| Compound | Space group | Case | Functional | Remark | Result |
|---|---|---|---|---|---|
| gas-phase reaction B(SiH3)Cl2 → BCl2 + SiH3 | - | - | ωB97M-V//PBE0-D3(BJ) | not checked against measurements | bond dissociation enthalpy at 298 K 365.9 kJ mol⁻¹; Gibbs energy change on reaction at 298 K and 1 bar 323 kJ mol⁻¹; Gibbs energy change on reaction at 500 K and 1 bar 293 kJ mol⁻¹; Gibbs energy change on reaction at 700 K and 1 bar 263 kJ mol⁻¹ |
| 4H-SiC | P6$_3$mc | phosphorus dopant on a carbon site, 4H polytype, quasi-cubic (k) C site, charge +1 | DFT (PBEsol) | - | d(P–Si) for the 3 closest Si atoms 2.14 Å; harmonic phosphorus–silicon stretch constant for the 3 closest silicon atoms 14.7 eV/Å²; d(P–Si) for the 4th nearest Si atom 2.15 Å; bond-stretching force constant k between P and its 4th closest Si atom 13.5 eV/Å² |
| bare TiN(100) surface | - | reaction WF6 → WF5* + F* at a full inhibitor layer of aniline (bound by aniline → C6H6N* + ½ H2; 4.5 per nm²), less one molecule per cell,, 1.78 nm² cell, gas at 10 Pa | transition-state theory on r2SCAN+rVV10 | not checked against measurements; from a constrained structure, not a true saddle; the adsorbed precursor is ionized, so this holds only at about one per cell; the rate leaves out the wait in a deeper state, so may be far too fast; the top may be a constrained point on the way into the layer; with estimated vibrations | Arrhenius activation energy at 400 °C, relative to the adsorbed state 0.27 eV; log10 of the prefactor of the reaction from the adsorbed state in s⁻¹ at 400 °C 12.2; log10 of the first-order rate constant for reaction of the adsorbed species, in s⁻¹, at 400 °C 10.2 |
| appearance of F⁺ from gaseous RuF(CO) under electron impact (co-products: Ru(CO) + 2 e⁻) | - | - | CCSD(T)//ωB97X-D3(BJ) | not checked against measurements | thermodynamic energy threshold E$_{thr}$ at 0 K 21.72 eV |
| Al(acac)(CH$_3$)$_2$* → Al(CH$_3$)$_2$* + acac* on the Al/Ir-terminated IrAl(110) surface | - | acac: acetylacetonate | optB88-vdW//rev-vdW-DF2 | this method puts whole depositions too far uphill; a bond is so stretched that an adsorbate may be little more than its pieces | reaction energy E$_{rxn}$, non-interacting separate adsorbates 0.70 eV |
| beta-Ga$_2$O$_3$ (C2/m) containing 3.2×10²¹ cerium atoms per cubic centimeter in place of 8.33% of its gallium atoms | - | periodic array of neutral dopants, site beside 6 O, at the undoped r2SCAN lattice, no spin-orbit coupling | LAK on r2SCAN geometries | not checked against measurements; dopant states pin the Fermi level, so the carrier count is an estimate | electron–dopant scattering potential (rms matrix element × cell volume) for states 0.87 Å⁻¹ apart and 1.74 eV from the band edge 29 eV Å³ |
| CH$_3$C(C)CH(ads) on Rh(111) | - | - | rev-vdW-DF2 | this method missed its lab check | formation energy (reference species: CH$_4$(g), H$_2$(g)) 3.43 eV |
| diamond-cubic Ge | - | cadmium at a substitutional site, charge -2, no free-carrier scattering | HSE06 (partly with r2SCAN force constants) + T-matrix and Boltzmann transport | the same calculation in r2SCAN missed its lab check on dopants that give free carriers | κ$_L$ at room temperature with 1 × 10¹⁷ defects/cm³ 66.4 W m-1 K-1; lattice thermal conductivity κ$_L$ (300 K, 1e18 defects/cm³) 65.2 W m-1 K-1; k$_L$ (300 K, defect conc. 1e19 cm⁻³) 58.2 W m-1 K-1; lattice thermal conductivity at room temperature for a defect concentration of 1 × 10²⁰ cm⁻³ 39.6 W m-1 K-1; κ$_{lat}$(300 K) at a defect concentration of 1×10²¹ cm⁻³ 17.7 W m-1 K-1 |